Calculated properties

When the reaction MoF6 → MoF5* + F* at a full inhibitor layer of ethanol (bound by EtOH → C2H5O* + ½ H2; 6.7 per nm²) on bare W(110) surface (1.48 nm² supercell, gas pressure 10 Pa) is calculated with transition-state theory on rev-vdW-DF2//r²SCAN+rVV10 (remark: not checked against measurements; from a constrained structure, not a true saddle; the adsorbed precursor is ionized, so this holds only at about one per cell; the rate leaves out the wait in a deeper state, so may be far too fast; the top may be a constrained point on the way into the layer; with estimated vibrations), the log10 of the net rate per site in s⁻¹, ignoring competing reactions (250 °C) is 2.2, the log10 of the net rate per site in s⁻¹, ignoring competing reactions (400 °C) is 1.6 and the log10 of the net rate per site in s⁻¹, ignoring competing reactions (550 °C) is -0.8.
When the reaction O-H* + Mo(MeCp)(CO)2(NO) → O-Mo(CO)2(NO)* + MeCpH (Mo(MeCp)(CO)2(NO) = dicarbonyl(methylcyclopentadienyl)(nitrosyl)molybdenum) at a full inhibitor layer of acetic acid (bound by AcOH + OH* → C2H3O2* + H2O; 3.4 per nm²), less one molecule per cell, on amorphous SiO2 surface with an OH density of 4.1 nm⁻² (A = 1.45 nm² per cell) is calculated with rev-vdW-DF2//r²SCAN+rVV10 (remark: not checked against measurements; one patch of a glass that a learned potential made; the slab has a lower form), the reaction energy (from the separated reactants to the adsorbed products) is -0.21 eV and the reaction energy (from the separated reactants to the separated products) is 0.25 eV.